Computed values

formula  symmetry  case  functional  remark  result
Sr₃CaMn₃TiO₁₂  Pma2, orthorhombic  (100) surface plane  r2SCAN  may be polar  surface energy σ 1.3 J/m2
NaTaN₂  R3̄m, rhombohedral  neutral vacant tantalum site (VTa)  r2SCAN  -  ΔM_tot per vacancy 1 Bohr magnetons